Within r2SCAN+rVV10, a substitutional gallium impurity at the zinc site (GaZn) in Sc2RuZn4 intermetallic (space group #129) (1 in every 16 substituted) is found to have an electronic density of states near the Fermi level (within about 0.4 eV) of 0.288 states/eV per atom.